Simulation summary

The band of the free N-H stretch of hydrogen-bonded NH2 bonded to Al (one mode per cell) at the reacting site before the step N-H* + N-Hf(NH2)3* → (N)2Hf(NH2)2* + NH3 (earlier: HfCl4 binds at N-H and loses Cl as HCl, then NH3 replaces the grafted group's Cl with NH2, releasing HCl (three times)) on AlN(10-10) surface with each top-layer Al capped by one NH2 and each top-layer N by one H (cell covering 0.9 square nanometres) was studied in r2SCAN+rVV10 (remark: rough for a hydrogen-bonded group), where its anharmonicity-corrected wavenumber (Morse model) equals 3420 1/cm.

The band of the symmetric N-H stretch of hydrogen-bonded NH2 bonded to Si (one mode per cell) at the reacting site after the step N-H* + RuCp2 → N-Ru(C5H5)* + CpH on (0001) face of beta-Si3N4 carrying 6.0 NH2 sites and 6.0 NH sites per nm² (cell covering 1.5 square nanometres) was studied in DFT (PBEsol) (remark: not checked against measurements; the product may have lower forms; rough, from few k-points), where its infrared band strength per cell, summed over the two in-plane axes equals 19 km/mol.

a single Fe adatom on the Ta(100) surface was studied in DFT (PBEsol) (remark: the same calculation in r2SCAN+rVV10 missed its lab check on barriers; functionals disagree on its spin), where its adatom migration barrier for hopping in the most favorable direction equals 1.255 eV.

Within hybrid DFT (HSE06), an interstitial Li atom (Li_{i}) in stibnite antimony sulfide (Pnma) is found to have a nearest-neighbour distance dNN of Li (neighbour: S), charge +1 of 2.35 Å.